- Ca2 Cu2 Ga1 (space group C2/c, monoclinic): r2SCAN meta-GGA spectral width of the indefinite-permittivity range 0.00 eV, absorptive part ε2 of the interband dielectric function averaged from 800 to 2500 nm 40
- Ir3 Ti2 Zn2 (space group C2/m, monoclinic): r2SCAN meta-GGA g(EF) 0.45 per eV per atom
- Ba1 In3 Ni2 (space group Cmcm, orthorhombic): r2SCAN meta-GGA ħω_p 2.91 eV, root-mean-square Fermi velocity 3.38 ×10⁵ m/s, ρ0 × λ 21.5 ×10⁻¹⁶ Ω m², minimum plasma frequency 2.81 eV, Drude plasma energy (maximum over directions) 2.98 eV, figure of merit ρλ along the optimal transport axis 18.1 ×10⁻¹⁶ Ω m²
- Ag2 Cl1 F1 (space group Cmce, orthorhombic): HSE06 hybrid DFT calculated direct gap Eg^dir 2.30 eV, calculated band gap with SOC 2.22 eV
- K2CdCl3F (space group Immm): r2SCAN+rVV10 Vzz(K) -0.71 ×10²¹ V/m², asymmetry parameter of the electric field gradient at K 0.12, magnitude of the K quadrupole coupling constant 1.03 MHz, highest K NQR frequency 0.515 MHz, Vzz(Cd) -5.51 ×10²¹ V/m², asymmetry parameter of the electric field gradient at Cd 0.30
- β-KFeSiO₄: r2SCAN+U E_hull 0.0 meV/atom, volumetric mass density 2.89 g cm⁻³
- Hf2 Rh2 Y1 (space group I4/mmm, tetragonal): r2SCAN meta-GGA Y 4d PDOS per atom integrated over occupied states 1.8, DOS-weighted average of E − EF over occupied Y 4d states -2.02 eV, Hf 5d PDOS per atom integrated over occupied states 3.0, DOS-weighted average of E − EF over occupied Hf 5d states -2.28 eV, Rh 4d PDOS per atom integrated over occupied states 8.3, DOS-weighted average of E − EF over occupied Rh 4d states -3.07 eV
- C₁₀H₂₀O₂ (space group P2₁, monoclinic): r2SCAN+rVV10 electron density-of-states effective mass 7.1 m_0, effective conduction band density of states (300 K) 4.7e+20 per cm³, ΔE to next CB 0.00 eV, hole effective mass mh* 5.8 m_0, valence band DOS mass 14 m_0, NV (300 K) 1.3e+21 per cm³